r2SCAN gives the (110) surface of ZrTi2Co3 [P4/mmm] a surface formation energy of 2.10 J/m^2.
r2SCAN+U+rVV10 gives CuMnVO4 [Cmcm] a B_0 of 127 GPa.
r2SCAN+rVV10 gives TiMn2S6 [P-3m1] (remark: the magnetic order is undecided) a magnetization M of 0.67 μ_B/atom.
r2SCAN predicts that a dilute P solute in Co25Ru4 [I-43m] has a solution energy of P of -0.60 eV, a dissolution energy of phosphorus at saturation of 0.88 eV and a ΔV_rel(P) of -1.1 Å^3.
r2SCAN gives the ScLuN2(10-14) surface [R-3m] a surface formation energy of 1.32 J/m^2.
r2SCAN gives NaPaO3 [Pm-3m] a ρ of 6.18 g/cm³, a signed distance to the hull of all other phases (positive above) of 95 meV atom⁻¹ and an energy of cohesion of 6.42 eV per atom.
HSE06 gives BaTa4O6 [P4/mmm] a formation energy from the elements of -2.52 eV per atom.
r2SCAN predicts that the ZnSnB2O6(10-14) surface [R-3] has a surface formation energy of 0.97 J/m^2.